DFT results

| crystal | symmetry | theory | result |
|---|---|---|---|
| hexagonal ScZr | P-6m2, hexagonal | r2SCAN | bulk modulus 75 GPa |
| Fm-3m Pt (110) deposited on P-3m1 Ni2In3 (01-11), fit 3 | - | r2SCAN+rVV10 | work of separation (WoS) 3.92 J m-2; shortest nearest-neighbor distance across the interface 2.42 angstrom; work function of Pt minus that of Ni2In3 1.17 eV |